Computed values

LDA run on YSc3S4 (Pm-3m) (remark: doubtful: it includes the strain energy of another functional's geometry) finished: ΔE_mix vs. Fm-3m ScS and Fm-3m YS = 38.03 meV atom⁻¹